Calculated properties

Compound  Space group  Case  Theory  Result
NiPdF6  R-3, #148  -  r2SCAN+U  formation energy -1.80 eV/atom
Ga4Se  I4/m, #87  (130) facet  r2SCAN+rVV10  surface energy 0.06 J/m2